DFT results

Within DFT (PBE), SnHfO4 (tin hafnium oxide) [I4_1md] is found to have a D_calc of 7.876 g/cm³, an average nearest-neighbor distance of 2.091 Å, an a-axis lattice constant of 6.853 Å, a lattice constant c of 6.486 Å and an average distance from the Hf site to its 6 nearest neighbors of 2.095 Å.

Within DFT (PBEsol), CoPtGe2 (cobalt platinum germanide) [P2_1] is found to have a D_calc of 11.59 g/cm³, an average nearest-neighbor distance of 2.396 Å, an a-axis lattice constant of 4.589 Å, a unit-cell parameter b of 4.521 Å, a lattice constant c of 5.517 Å and a lattice parameter β (conventional cell) of 92.07 degrees.

Within rVV10, ReSn2S6 [P-3m1] is found to have a D_calc of 5.207 g/cm³, an average nearest-neighbor distance of 2.552 Å, an a-axis lattice constant of 3.636 Å, a lattice constant c of 17.15 Å and an average distance from the Re site to its 6 nearest neighbors of 2.467 Å.

Within DFT (PBEsol), MgZn3Te4 (magnesium zinc telluride) [Pm] is found to have a D_calc of 5.176 g/cm³, an average nearest-neighbor distance of 2.646 Å, an a-axis lattice constant of 7.156 Å, a unit-cell parameter b of 4.338 Å, a lattice constant c of 7.553 Å and a lattice parameter β (conventional cell) of 90.03 degrees.

Within DFT-LDA, RuNbN2 (ruthenium niobium nitride) [R-3m] is found to have a D_calc of 9.477 g/cm³, an average nearest-neighbor distance of 2.130 Å, an a-axis lattice constant of 3.191 Å, a lattice constant c of 13.23 Å and an average distance from the Ru site to its 6 nearest neighbors of 2.112 Å.

TiIr3Si3Ge [Pm] was studied in DFT (PBE), where its D_calc equals 10.60 g/cm³, its average nearest-neighbor distance equals 2.441 Å, its a-axis lattice constant equals 5.526 Å, its unit-cell parameter b equals 3.556 Å, its lattice constant c equals 6.228 Å and its lattice parameter β (conventional cell) equals 90.36 degrees.

Sc2Bi2AsCl [P3m1] was studied in r2SCAN+D3(BJ), where its D_calc equals 6.537 g/cm³, its average nearest-neighbor distance equals 2.871 Å, its a-axis lattice constant equals 3.744 Å, its lattice constant c equals 25.87 Å and its average first-shell bond length around the Sc site equals 3.082 Å.

LuGaO3 [P3m1] (-3.6% biaxial strain in the (0001) plane) was studied in DFT (PBEsol), where its D_calc equals 8.195 g/cm³, its minimum first-shell distance around Ga equals 1.829 Å, its longest Ga–neighbour distance in the first coordination sphere equals 1.891 Å and its out-of-plane strain ε_⊥ for the (0001) orientation equals 6.941 %. Measurements on unstrained LuGaO3 (phase not stated) find a density of 8.8 g/cm³.

Within DFT (PBE), Co3TlN [Pm-3m] is found to have a D_calc of 11.19 g/cm³, an average nearest-neighbor distance of 2.104 Å, an a-axis lattice constant of 3.886 Å and an average distance from the Co site to its 2 nearest neighbors of 1.943 Å.

SnGeTi4O12 [C2] was studied in DFT (PBEsol), where its D_calc equals 2.999 g/cm³, its average nearest-neighbor distance equals 1.793 Å, its a-axis lattice constant equals 15.01 Å, its unit-cell parameter b equals 5.595 Å, its lattice constant c equals 9.461 Å and its lattice parameter β (conventional cell) equals 126.7 degrees.

AlIn3 [Pm-3m] was studied in DFT (PBEsol), where its D_calc equals 6.545 g/cm³, its average nearest-neighbor distance equals 3.218 Å, its a-axis lattice constant equals 4.551 Å and its average distance from the In site to its 12 nearest neighbors equals 3.218 Å.

Within DFT (PBE), CsCl-type ScCd is found to have a D_calc of 5.916 g/cm³, an average nearest-neighbor distance of 3.061 Å, an a-axis lattice constant of 3.535 Å and an average distance from the Cd site to its 8 nearest neighbors of 3.061 Å. Experimentally, it has a = 3.513 Å (CsCl type, 298 K).

AgCrF3 (silver chromium fluoride) [I4/mcm] was studied in DFT (PBEsol), where its D_calc equals 5.649 g/cm³, its average nearest-neighbor distance equals 2.133 Å, its a-axis lattice constant equals 5.602 Å, its lattice constant c equals 8.124 Å and its average distance from the Ag site to its 12 nearest neighbors equals 2.836 Å.

Within DFT (PBEsol), MgHg2S2Se [P3m1] is found to have a D_calc of 6.136 g/cm³, an average nearest-neighbor distance of 2.532 Å, an a-axis lattice constant of 4.176 Å, a lattice constant c of 10.19 Å and an average distance from the Hg site to its 4 nearest neighbors of 2.579 Å.

Within DFT (PBEsol), the Ni-Co-In compound NiCoIn [P3m1] is found to have a D_calc of 9.595 g/cm³, an average nearest-neighbor distance of 2.520 Å, an a-axis lattice constant of 4.184 Å, a lattice constant c of 5.307 Å and an average distance from the Co site to its 14 nearest neighbors of 2.749 Å.

HfZr3O8 [I-42m] was studied in DFT (PBEsol), where its D_calc equals 7.283 g/cm³, its average nearest-neighbor distance equals 2.067 Å, its a-axis lattice constant equals 5.060 Å and its lattice constant c equals 20.66 Å.

BiPb2TaO6 (bismuth lead tantalum oxide) [Pmm2] was studied in DFT (PBE), where its D_calc equals 8.460 g/cm³, its average nearest-neighbor distance equals 2.100 Å, its a-axis lattice constant equals 3.952 Å, its unit-cell parameter b equals 8.046 Å, its lattice constant c equals 5.557 Å and its average distance from the Bi site to its 6 nearest neighbors equals 2.473 Å.

Within DFT-LDA, LaScNb2O8 [C2] is found to have a D_calc of 5.820 g/cm³, an average nearest-neighbor distance of 1.947 Å, an a-axis lattice constant of 6.909 Å, a unit-cell parameter b of 10.79 Å, a lattice constant c of 5.009 Å and a lattice parameter β (conventional cell) of 130.5 degrees.

rocksalt AgCl [Fm-3m] (ε_[001] = +1.5%, uniaxial) was studied in r2SCAN meta-GGA, where its D_calc equals 5.558 g/cm³, its average nearest-neighbor distance equals 2.758 Å, its minimum first-shell distance around Cl equals 2.758 Å, its longest Cl–neighbour distance in the first coordination sphere equals 2.814 Å and its mean transverse strain ε_trans equals -0.516 %. As measured, unstrained AgCl (Fm-3m) has a density of 5.56 g/cm³ (single crystal, 293 K).

AgCuAu2 [P4/mmm] was studied in DFT (PBE), where its D_calc equals 14.30 g/cm³, its average nearest-neighbor distance equals 2.759 Å, its a-axis lattice constant equals 2.936 Å, its lattice constant c equals 7.613 Å and its average distance from the Au site to its 13 nearest neighbors equals 2.904 Å.

Ba3HfPb2O9 (barium hafnium lead oxide) [P4/mmm] was studied in DFT (PBE), where its D_calc equals 8.001 g/cm³, its average nearest-neighbor distance equals 2.308 Å, its a-axis lattice constant equals 4.299 Å, its lattice constant c equals 12.90 Å and its average distance from the Pb site to its 6 nearest neighbors equals 2.166 Å.

W5HfCN5 [P3m1] was studied in DFT (PBEsol), where its D_calc equals 15.45 g/cm³, its average nearest-neighbor distance equals 2.125 Å, its a-axis lattice constant equals 3.210 Å, its lattice constant c equals 14.21 Å and its average distance from the W site to its 6 nearest neighbors equals 2.192 Å.

Within DFT (PBE), cubic Co3O4 (ε_[001] = +0.75%, uniaxial) (remark: doubtful) is found to have a D_calc of 6.165 g/cm³, an average nearest-neighbor distance of 1.893 Å, a minimum first-shell distance around Co of 1.877 Å, a longest Co–neighbour distance in the first coordination sphere of 1.935 Å and a mean transverse strain ε_trans of -0.347 %. In the lab, unstrained Co3O4 (spinel, Fd-3m) shows a density of 6.11 g/cm³ (X-ray density).

Within DFT-LDA, the Co-Au-Sn compound CoAuSn8 [C222] is found to have a D_calc of 8.882 g/cm³, an average nearest-neighbor distance of 2.661 Å, an a-axis lattice constant of 6.345 Å, a unit-cell parameter b of 11.23 Å, a lattice constant c of 6.328 Å and an average distance from the Co site to its 8 nearest neighbors of 2.643 Å.